Simulation summary

Crystal  Space group  Case  Method  Remark  Result  measured
MgScAlO4  R3m  neutral Mg interstitial, under +0.5% of biaxial strain in the (0001) plane (on the ordered crystal's own axes), 28-atom cell, from the pure elements  DFT (PBE)  -  ΔE_f 4.5 eV  -
MgScGaO₄  R3m  (11-20) surface plane, 4.9 Å thick film  RPBE  doubtful: it includes the strain energy of another functional's geometry  surface energy σ 1.1 J/m2  -
LaAlGe  -  (110) film, about 8 Å thick, with In for the outermost Al  DFT (r2SCAN)  -  workfunction 3.7 eV  -
In₂SeS  Pm  -  PBE+D3  -  CBM effective mass 0.11 m_e  -
Ga₃AlN₃P  P3m1  -  DFT (PBEsol)  -  cell parameter a 3.308 Å; cell parameter along the c axis 10.99 Å  -
HfZr₂TiSi₄  Pm  -  DFT (r2SCAN)  -  cell parameter a 6.861 Å; b-axis length 3.747 Å; cell parameter along the c axis 10.44 Å; lattice parameter β (conventional cell) 90.09 °  -
ZrTi3Mo4Si8  C2  neutral Zr-on-Ti antisite (site 1 of 2), 32-atom cell  DFT (PBEsol)  doubtful: the result may have an error that comes from the set-up or the analysis  average outward breathing displacement of the defect's nearest neighbours 0.040 Å  -
Ga₃PAs₂  P3m1  (11-20) surface plane, 7.9 Å thick film  DFT (PBE)  doubtful: it includes the strain energy of another functional's geometry  surface energy σ 0.6 J/m2  -
Ti₂CN  R-3m  (10-10) surface plane, 3.5 Å thick film  PW91  -  workfunction 3.0 eV  -
θ-Al2Cu  I4/mcm  (100) surface, 5.9 Å film  AM05  doubtful: it includes the strain energy of another functional's geometry  surface energy σ 1.7 J/m2  -
cubic GaAs  -  (110) surface plane, 6.0 Å thick film  PBE+SOC  doubtful: it includes the strain energy of another functional's geometry  surface energy σ 0.6 J/m2  surface energy 0.86 J/m² (zinc-blende, (110) face)
TaWSSe3  P3m1  neutral Ta vacancy, 24-atom cell  PBE+D3(BJ)  -  average outward breathing displacement of the defect's nearest neighbours 0.032 Å; maximum host-atom displacement 0.145 Å  -
PtCu2  P21/m  (010) surface, 4.0 Å film  DFT (r2SCAN)  -  avg. NN distance r_NN 2.519 Å; distance between the top and bottom atomic planes of the slab 2.619 Å; closest atom–atom distance 2.467 Å  -
NaScPd₂  P4/mmm  (110) surface plane, 6.8 Å thick film  DFT (PBE)  -  avg. NN distance r_NN 2.803 Å; distance between the top and bottom atomic planes of the slab 5.088 Å; closest atom–atom distance 2.633 Å  -
CuPt-ordered In2PAs  R3m  (11-20) surface, 4.2 Å film  PBE+D4  -  ionization potential (IP) 5.2 eV  -
YIn2N3  Immm  (010) surface, 7.2 Å film  rev-vdW-DF2  -  surface energy σ 1.1 J/m2  -
Sn₂Pt₂S₇Se  Cm  2D sheet, 2 ML  HSE06@PBE  -  calculated band-gap energy 2.1 eV  -
TiFeB₂  Pmn2₁  (100) surface plane, 9.1 Å thick film  DFT (PBE)  not the ground state  DOS within ~0.2 eV of E_F 0.584 states/eV per atom; spin polarization near the Fermi level -6.73 %; largest atomic spin magnetic moment 1.103 Bohr magnetons  -
Na2CdSi  F-43m  (110) surface, 12.3 Å film  DFT (LDA)  -  workfunction 2.4 eV  -
2H-PbI2  P-3m1  sheet, 1 layer  DFT (LDA)  -  reciprocal of the direction-averaged inverse hole effective mass 1.117 m_e  -
YScInN₃  P3m1  -  DFT (PBEsol)  -  enthalpy of formation -1.2 eV atom⁻¹  -
Si₂CGe  P-4m2  P substitutional on Ge, sublattice concentration 1/8  DFT (PBEsol)  -  DOS within ~0.4 eV of E_F 0.188 states/eV per atom  -
A-type Lu₂O₃  -  -  DFT (LDA)  doubtful: it includes the strain energy of another functional's geometry  enthalpy of formation -3.9 eV atom⁻¹  Lu2O3 (Ia-3): formation enthalpy -1878 kJ/mol (298 K)
NiPt  R-3m  (11-20) surface plane, 5.4 Å thick film  DFT (PBEsol)  -  avg. NN distance r_NN 2.493 Å; distance between the top and bottom atomic planes of the slab 3.954 Å; closest atom–atom distance 2.462 Å  -
Ti₄Co₄Sb₃As  P-43m  -  MACE-MPA-0+D3(BJ) (machine-learned potential)  -  polycrystalline transverse sound velocity 3.329 km/s; elastic Debye temperature θ_D 440.1 K  -
Hf₂CN  R-3m  P substitutional on C, dopant: P, 12.5%  DFT (PBE)  -  DOS within ~0.4 eV of E_F 0.232 states/eV per atom  -
LiCuPO₄  P-1  N substitutional on O (site 3 of 8), sublattice concentration 1/16  HSE03  -  calculated ε(lowest unoccupied) − ε(highest occupied) 1.808 eV; total magnetization of the cell 4.999 Bohr magnetons; largest atomic spin magnetic moment 0.776 Bohr magnetons  -
LiAsF₆  R-3  Sn substitutional on As, sublattice concentration 1/4  DFT (PBE)  -  cell parameter a 5.358 Å; cell parameter along the c axis 13.53 Å; avg. dopant–NN distance (6 neighbors) 1.986 Å; ΔV/V (per-atom volumes) 8.096 %  -
InAl₂P₃  Imm2  (100) surface plane, 5.9 Å thick film  DFT (PBEsol)  -  calculated band-gap energy 0.5 eV  -
W₃ZrGeSi₄  Cm  -  DFT (r2SCAN)  -  enthalpy of formation -0.1 eV atom⁻¹  -
zinc-blende GaP  F-43m  neutral P interstitial, 32-atom cell, Ga-rich  DFT (LDA)  doubtful: it includes the strain energy of another functional's geometry  ΔE_f 4.6 eV  -
WMo₂C₃  P-6m2  -  DFT (r2SCAN)  -  calculated band-gap energy 0.0 eV  -